Computed values

interstitial O in a stack of monoclinic HfO2(010) between Mo(110) electrodes with 5.6 more O per nm² (at interface 2, 1.5 Å away from the last atomic plane of the electrode, 9.4×10¹³ cm⁻²) was studied in LAK (remark: one site in one model; only its sign was checked against measurements), where its change in n-type Schottky barrier height, ΔSBH_n (positive with rising EWF) equals 0.02 eV.
The recoil ejection of F from the surface of Si(100)-(2×1), with one H on each dimer atom, then modified (H replaced by F: 3.4 per nm²) (kick along the outward normal to the F atom, which has 1 F-Si bond to the surface and is outermost, 1.18 nm² cell at 0 K, one trajectory after a recoil of 6.824 eV) was studied in r2SCAN molecular dynamics, where its increase in potential energy at t = 6.76 fs equals 1.56 eV, its increase in potential energy at t = 14.86 fs equals 3.23 eV, its increase in potential energy at t = 23.86 fs equals 4.33 eV, its increase in potential energy at t = 35.86 fs equals 5.17 eV, its increase in potential energy at t = 50.86 fs equals 5.66 eV and its increase in potential energy at t = 67.36 fs equals 5.73 eV.
An In atom (bonded to 6 O at 2.08 to 2.33 Å) in amorphous In-Zn-O with In:Zn = 1:3 (quenched structure 3, no defects) was studied in DFT-r2SCAN (remark: such values missed their lab check, which had only other elements; a learned potential made the glass), where its C_Q(¹¹⁵In) equals 179 MHz and its η (EFG) equals 0.72.
The reaction H2O(g) → OH* + H* (dissociative adsorption) at the two atoms of one dimer (bare Ge and bare Ge) on otherwise H-saturated Si(001)(2×1) (2.36 nm² supercell) was studied in transition-state theory on r2SCAN+rVV10 (remark: this method missed its lab check on barriers), where its base-10 logarithm of the rate constant (s⁻¹) at 800 °C, with the adsorbed state as the initial state equals 9.5 and its base-10 logarithm of the rate constant (s⁻¹) at 1000 °C, with the adsorbed state as the initial state equals 9.9.
Within HSE06 on r2SCAN+rVV10 geometries, sphalerite-structure GaN:(Zn,Zr) with 4.17 at.% Zn and 4.17 at.% Zr relative to all cations (0 GPa, Ga44Zn2Zr2N48 quasirandom supercell, single configuration) (remark: this method missed its lab check) is found to have a calculated band-gap energy (counting any defect levels) of 2.57 eV.
Within binary-encounter-Bethe (BEB) theory on Hartree-Fock orbitals with an ωB97M-V threshold, gaseous LaHEt2 (name: diethylhydridolanthanum) (remark: not checked against measurements; Hartree-Fock's electronic state may differ from DFT's) is found to have a Maxwellian-averaged ionization rate coefficient at an electron temperature of 2 eV of 1.4e-15 m³/s, a Maxwellian-averaged ionization rate coefficient at an electron temperature of 3 eV of 7.9e-15 m³/s, a Maxwellian-averaged ionization rate coefficient at an electron temperature of 5 eV of 3.7e-14 m³/s and a Maxwellian-averaged ionization rate coefficient at an electron temperature of 10 eV of 1.5e-13 m³/s.
Within DFT-r2SCAN, an interstitial B atom in tantalum disilicide (TaSi2) (P6222, No. 180) is found to have a relaxation volume in a 243-site supercell of 5.6 Å³, a shortest defect–Si distance of 2.01 Å and a net atomic charge of the B defect atom from Bader analysis of -2.37 e.
Within rev-vdW-DF2, the adsorbed HCN species on the N-terminated (10-11) facet of ε-phase TaN is found to have a change in zero-point vibrational energy (ZPVE) upon adsorption of 0.07 eV, a Bader charge on the adsorbate (net) of -1.60 e, an adsorption-induced work function shift Δφ for a surface area of 1.12 nm² per adsorbate of 0.05 eV and a highest harmonic vibrational frequency of the adsorbate of 2900 1/cm.
Within transition-state theory on HSE06//r2SCAN+rVV10 with r2SCAN+rVV10's prefactor, a single Ag adatom on monolayer WSe2 (remark: the same calculation in r2SCAN+rVV10 missed its lab check on barriers; only a scale, as the barrier is under 3 kT) is found to have a jump rate per path along the easiest diffusion direction at 25 °C of 1.8e+11 s⁻¹, a jump rate per path along the easiest diffusion direction at 100 °C of 2.4e+11 s⁻¹, a jump rate per path along the easiest diffusion direction at 250 °C of 3.5e+11 s⁻¹ and a jump rate per path along the easiest diffusion direction at 400 °C of 4.3e+11 s⁻¹.
Within dielectric-dependent range-separated hybrid r2SCAN, an adatom of S on the S face on free-standing monolayer WSSe (Janus 2H) (remark: depends on the cell's size; a charge is only barely stable; such values missed their lab check) is found to have a (+/0) CTL above the VBM of 0.05 eV, a (+/0) CTL below the CBM of 2.71 eV and a CTL (+1/0) w.r.t. vacuum of -6.06 eV.
An O atom (bonded to 1 In and 2 Ga; 2.40 Å from the defect) at an O vacancy (charge +2; the missing O was bonded to 1 Ga and 2 Zn; nearest metals Zn at 1.9 Å, Zn at 2.1 Å, Ga at 2.6 Å, Ga at 3.1 Å and Zn at 3.2 Å) in a-In–Ga–Zn–O with cation ratio In:Ga:Zn = 1:1:2 was studied in DFT-r2SCAN (remark: such values missed their lab check; a learned potential made the glass), where its oxygen-17 quadrupolar coupling C_Q equals -4.96 MHz and its η (EFG) equals 0.85.
the gas-phase dissociation SbHMe2 → SbMe2 + H was studied in B2GP-PLYP-D3(BJ)//ωB97X-D3(BJ) (remark: not checked against measurements), where its energy required to break the bond at T = 0 K equals 2.72 eV.
Within LAK on r2SCAN geometries, an O atom (bonded to 2 Ga and 1 Zn; 3.30 Å from the defect) at interstitial H (charge +1; as a hydroxyl; nearest metals Ga at 2.4 Å, Zn at 2.4 Å, Zn at 2.6 Å, Ga at 3.2 Å and Zn at 3.4 Å) in a-In–Ga–Zn–O with cation ratio In:Ga:Zn = 1:3:6 (remark: such values missed their lab check; a learned potential made the glass) is found to have an oxygen-17 quadrupolar coupling C_Q of 4.98 MHz.
Within LAK, LuAlSi (Cmcm, No. 63) (r²SCAN geometry, a < c < b setting) is found to have a ballistic-limit conductance per cross-sectional area, current crossing the (111) plane of 0.458 ×10¹⁵ S/m².
Within ωB97M-V//ωB97X-D3(BJ), gaseous Pt(MeCp)Me (name: methyl(methylcyclopentadienyl)platinum) (remark: a ground state's spin is unsure) is found to have a ΔE_elec(triplet − singlet) of 0.14 eV.
The reaction HfCl3* → HfCl2* + Cl* (further dissociation; following HfCl4 → HfCl3* + Cl*; the grafted Hf is bonded to one N of the surface) on TiN(100) surface without adsorbates (1.16 nm² supercell) was studied in r2SCAN+rVV10, where its Bader charge of the reacting Ti atom at the transition state equals 1.91 e, its Bader charge of the reacting Hf atom at the transition state equals 1.57 e and its Bader charge of the reacting Cl atom at the transition state equals -0.72 e.
one calcium atom on free-standing monolayer 1H-WS2 with one tungsten vacancy (adsorption site, 80-atom periodic sheet) was studied in r2SCAN+rVV10, where its ε_HOMO relative to E_vac on the atom's side equals -4.51 eV and its ε_LUMO relative to E_vac on the atom's side equals -4.13 eV.
Within RPBE//rev-vdW-DF2, the loss of one Br atom from adsorbed Al(C2H5)Br2 to the Al/Sc-terminated Al3Sc(111) surface, leaving Al(C2H5)Br* and Br* is found to have an activation energy from the adsorbed reactant of 0.10 eV and an E_TS relative to the gas-phase reactant of -0.80 eV.
the aqueous cleavage of the Si-Cl bond of Si(OSiH3)3-Cl (a cluster model of SiO2 with leftover Cl) by F⁻ (3 extra explicit H2O, [etchant] = 1 M, associative pathway) was studied in ωB97M-V/SMD//B3LYP-D4 (remark: this method missed its lab check; rough, as its top isn't a saddle), where its maximum Gibbs energy rise from the reactants or any minimum to a later transition state at 25 °C equals 43.4 kJ/mol and its log10 of the per-bond transition state theory rate in s⁻¹ at 25 °C in 1 M etchant equals 5.2.
Within transition-state theory on r2SCAN+rVV10, the reaction O-[C3H9Si]* + AlCl3 → O-AlCl2* + [C3H9Si]Cl at a full inhibitor layer of (dimethylamino)trimethylsilane (bound by SiMe3(NMe2) + H* → SiC3H9* + C2H7N; 0.7 per nm²) on model SiOCH: methylated a-SiO2, 2.8 Si-CH3 nm⁻², 1.4 OH nm⁻² (1.45 nm² surface unit cell, gas-phase pressure of 10 Pa) (remark: not checked against measurements; one patch of a glass that a learned potential made; the slab may have a lower form; with estimated vibrations) is found to have an Arrhenius parameter E_a for the rate constant from the adsorbed state at 250 °C of 1.37 eV, a log10(ν / s⁻¹) of the reaction out of the adsorbed state at 250 °C of 13.1, a log10 of the surface reaction rate constant relative to the adsorbed state, k in s⁻¹, T = 250 °C of -0.1, a log10 k_r (reverse reaction, k_r in s⁻¹) at 250 °C of 1.4, an E_a for desorption of the gaseous product (Arrhenius, 250 °C) of 1.02 eV and a log10 of the product desorption prefactor in s⁻¹ (250 °C) of 19.3.
silicon–carbon bond cleavage by HF under aqueous conditions for SiC or SiCO modeled as the cluster Si(OH)3-CH(SiH3)2 (3 extra explicit H2O, [etchant] = 1 M, associative pathway) was studied in LC-ωPBE-D3(BJ)/SMD//B3LYP-D4 (remark: this method missed its lab check), where its complexation free energy at 25 °C (reactant complex minus separated reactants) equals 18.0 kJ/mol, its first transition-state free energy referenced to the reactants at infinite separation (silicon–fluorine bond formation, 25 °C) equals 60.7 kJ/mol, its ΔG(separated reactants → intermediate adduct) at 25 °C equals 54.4 kJ/mol, its Gibbs free energy of TS2 (Si–C bond cleavage with 2 H transfers) relative to the separated reactants at 25 °C equals 147.7 kJ/mol and its Gibbs free energy change from the separated reactants to the product complex at 25 °C equals -71.1 kJ/mol.
the reaction NH3* → NH2* + H* on Ru(0001) precovered with 1.3 dmpd per nm² (1.59 nm² cell, dmpd: 2,4-dimethylpentadienyl) was studied in r2SCAN+rVV10//rev-vdW-DF2 (remark: the same calculation in rev-vdW-DF2 missed its lab check on clean surfaces' barriers), where its activation energy from the adsorbed reactant equals 1.13 eV and its reverse E_a relative to isolated adsorbed products equals 1.52 eV.
Within DFT-r2SCAN, a Ga atom (bonded to 4 O; 2.69 Å from the defect) at interstitial H (charge +1; as a hydroxyl; nearest metals Zn at 2.3 Å, Zn at 2.4 Å, Zn at 2.5 Å, In at 2.5 Å and In at 2.7 Å) in amorphous InGaZnO4 (a-InGaZnO4) (remark: not checked against measurements; a learned potential made the glass; without the cell's charged background, about 0.2 eV higher per unit of positive charge; with the core hole its sign may differ) is found to have a Ga 1s XPS binding energy shift (initial-state approximation) referenced to the mean of all Ga sites in the defect-free film of 0.05 eV and a Ga 1s binding energy shift in the initial-state approximation, relative to the same atom without the defect of 0.06 eV.
An S atom (bonded to 2 H, and to Hf of the surface; donating an H bond to O) of intact adsorbed H2S on surface-hydroxylated m-HfO2(-111) (2.3 OH_t and 2.3 OH_br per nm²) (adsorption density 0.76 nm⁻²) was studied in PBEsol ΔSCF on r2SCAN+rVV10 geometries (remark: not checked against measurements), where its S 2p3/2 BE shift from S with 2 bonded H neighbors in H2S vapor equals -1.86 eV.